Calculated properties

Ce3Sn (space group Pm-3m), in the La3Sn lattice by r2SCAN → magnetic moment 1.38 μB per atom
VAlO3 (space group Pnma) by PBE → magnetic moment 0.40 μB per atom
tetragonal rutile VO2, (001) biaxial strain, ε = +1% by PBEsol → magnetic moment 0.33 μB per atom
MnFePd (space group I4mm), under +3.6% shear between [001] and [100] by PW91 → magnetic moment 0.00 μB per atom
Co11Pd3 (space group P3m1), (0001) biaxial strain, ε = -1.2% by PBEsol → magnetic moment 1.40 μB per atom
In2Mn2N3Cl3 (space group P-6m2) by PBE → magnetic moment 0.68 μB per atom
BeCu3O4 (space group Cm) by PBE → magnetic moment 0.28 μB per atom
Ba2VNbO6 (space group P4/mmm) by PBE → magnetic moment 0.16 μB per atom
VCoP (space group Pnma) by PBE → magnetic moment 0.10 μB per atom
Ni2In-type MnCoSi (space group P63/mmc), in the MnCoGe lattice by SCAN → magnetic moment 1.35 μB per atom
MoZrTaS6, 2D form by r2SCAN → magnetic moment 0.31 μB per atom
ReNbMo2S8 (space group P-6m2) by PBE → magnetic moment 0.04 μB per atom
TlCrMo2O8 (space group P-3m1) by r2SCAN → magnetic moment 0.25 μB per atom
Ni2AgCuPd2 (space group Amm2) by LDA (remark: doubtful) → magnetic moment 0.24 μB per atom
Ni (space group Im-3m) by LDA → magnetic moment 0.43 μB per atom; vs experiment: Ni (bcc, Im-3m): saturation moment per atom = 0.52 μB (film under 3.5 nm thick on GaAs(001))
Fe2PBr (space group P4mm), spins alternating (110) planes by LDA → magnetic moment 0.00 μB per atom